Simulation summary

Task: estimate the r2SCAN meta-GGA result for the Ta₂Nb₆B (021) surface (Cmcm, No. 63).
Answer: surface energy 2.66 J/m2

Q: What does GGA-PBEsol give for the (113) surface of Zr2Rh2GeTe (P-4m2)?
A: The surface energy is 1.82 J/m2.

Q: What does r2SCAN meta-GGA give for the LuWB₄ (110) surface (Pbam, No. 55)?
A: The surface energy is 2.82 J/m2.

Task: estimate the r2SCAN+U result for the rhombohedral BiFeO₃ (10-14) surface.
Answer: surface energy 1.02 J/m2